Simulation summary

At the LAK on r2SCAN geometries level, an O atom (bonded to 2 In and 1 Ga; 3.01 Å from the defect) at an O vacancy (charge 0; the missing O was bonded to 2 In and 1 Ga; nearest metals Ga at 1.6 Å, In at 1.8 Å, In at 2.4 Å, Ga at 3.4 Å and In at 3.6 Å) in low-density amorphous structure of InGaZnO<sub>4</sub> at 4.75 grams per cubic centimetre (remark: such values missed their lab check; a learned potential made the glass) shows a ¹⁷O QCC (C_Q) of 4.34 MHz.